First-principles data

We ran DFT-r2SCAN on an O atom (bonded to 3 In and 1 Zn; 2.46 Å from the defect) at an O vacancy holding one H (charge -1; as H on metal; the missing O was bonded to 1 In, 1 Ga and 2 Zn; nearest metals Zn at 1.7 Å, Zn at 1.8 Å, Ga at 1.8 Å, In at 2.6 Å and Zn at 3.3 Å) in amorphous InGaZnO4 cooled from the melt at 270 K/ps (remark: such values missed their lab check; a learned potential made the glass; it may ionize in a larger cell; metals trap two of the electrons, and in HSE06 such forms are almost never as stable as charge +1; the sign means little, as η is near 1) and found that its ¹⁷O C_Q is -2.48 MHz and its EFG asymmetry parameter η is 0.91.